Calculated properties

Fe4Al3 (I4/mmm) was studied in HLE17, where its density of states within about 0.2 eV of the Fermi level equals 0.415 states/eV per atom, its spin polarisation near the Fermi level equals -22.31 % and its largest spin moment on one atom equals 2.512 μB. HfFeCo4 (F-43m) was studied in LDA, where its density of states within about 0.2 eV of the Fermi level equals 1.270 states/eV per atom, its spin polarisation near the Fermi level equals -54.62 % and its largest spin moment on one atom equals 2.647 μB. Within PBEsol, BaSr2Ca3 (P4/mmm) (+2% biaxial strain in (100), no Poisson relaxation) is found to have a density of states within about 0.2 eV of the Fermi level of 1.501 states/eV per atom, an energy relative to the unstrained cell of 3.323 meV/atom and a mean in-plane stress, positive in tension of 0.524 GPa. Within BLYP, Ta5Cr4 (I4/mmm) is found to have a density of states within about 0.2 eV of the Fermi level of 0.813 states/eV per atom.